First-principles data

## hafnium dioxide [Pca2_1], oxygen self-interstitial (O_i), charge +1, spin 1/2, about C1 symmetry, nucleus: O with 3 Hf at 2.06 to 2.16 Å, 3.38 Å from the atom with the most spin
hybrid DFT (HSE06) results
remark: this charge is never the stable one; the electron may be partly the host's own
¹⁷O A_iso: -4.42 MHz
¹⁷O axial hyperfine parameter b with A∥ = a + 2b: -3.98 MHz
oxygen-17 quadrupole coupling constant (QCC): 1.84 MHz
asymmetry parameter η: 0.59
atomic spin population (Voronoi partitioning): 0.022 electrons
local s-channel spin population (PAW-sphere projection): 0.001 electrons

## α-quartz silicon(IV) oxide [P3_221], carbon atom occupying a silicon lattice site adjacent to an oxygen-site vacancy (CSi–VO), charge +1, spin 1/2, about C1 symmetry, nucleus: O with 1 C at 1.28 Å and 1 Si at 1.71 Å, 4.05 Å from the atom with the most spin
hybrid DFT (HSE06) results
remark: this charge is never the stable one
¹⁷O A_iso: -3.75 MHz
¹⁷O axial hyperfine parameter b with A∥ = a + 2b: -0.51 MHz
oxygen-17 quadrupole coupling constant (QCC): -9.24 MHz
asymmetry parameter η: 0.60
atomic spin population (Voronoi partitioning): 0.009 electrons
p-orbital spin population in the atom's PAW sphere: 0.001 electrons

## α-Al2O3 [R-3c], C on Al's site next to a vacancy of Al, charge 0, spin 1, about C1 symmetry, nucleus: O with 3 Al at 1.87 to 1.99 Å, with the most spin
PBEsol on HSE06 geometries results
remark: the ground state is unsure
¹⁷O A_iso: -12.1 MHz
¹⁷O axial hyperfine parameter b with A∥ = a + 2b: -41.7 MHz
oxygen-17 quadrupole coupling constant (QCC): -7.38 MHz
atomic spin population (Voronoi partitioning): 0.545 electrons

## rutile (titanium(IV) oxide), aluminum atom occupying a titanium lattice site adjacent to an oxygen-site vacancy (AlTi–VO), charge 0, spin 1/2, about C1 symmetry, nucleus: O with 3 Ti at 1.86 to 2.00 Å, 2.0 Å from the atom with the most spin
r²SCAN on HSE06 geometries results
remark: in a test radical the isotropic part was over 25% off the all-electron value
¹⁷O A_iso: 5.53 MHz
¹⁷O axial hyperfine parameter b with A∥ = a + 2b: -3.27 MHz

## wurtzite ZnO [P63mc], P on O's site, charge 0, spin 1/2, about C1 symmetry, nucleus: O with 4 Zn at 1.96 to 1.99 Å, 3.29 Å from the atom with the most spin
DD-PBE0 on HSE06 geometries results
¹⁷O A_iso: -11.9 MHz
¹⁷O axial hyperfine parameter b with A∥ = a + 2b: -5.20 MHz
oxygen-17 quadrupole coupling constant (QCC): -0.60 MHz
atomic spin population (Voronoi partitioning): 0.030 electrons